* Sr₃AlAs₃ (strontium aluminum arsenide) [No. 64], -3% [100] uniaxial strain: r2SCAN hole mass (harmonic mean over directions) 0.521 m_e, energy relative to the unstrained cell 6.549 meV/atom, uniaxial stress, positive in tension -2.454 GPa
* MgCdS₂ (magnesium cadmium sulfide) [No. 166], biaxial ε_∥ = -0.75%, (0001) plane: PBE hole mass (harmonic mean over directions) 0.747 m_e, energy relative to the unstrained cell 1.117 meV/atom, mean in-plane stress, positive in tension -1.084 GPa